crystal & space group & theory & remark & enthalpy of mixing ΔH$_{mix}$ from the Amm2 end members Sn$_{5}$Si$_{3}$ and Pb$_{5}$Si$_{3}$ [meV/atom] \\
\hline
Pb$_{2}$Sn$_{3}$Si$_{3}$ & Amm2 & r2SCAN & doubtful: the cell and its end members may not have kept one structure & 19.39 \\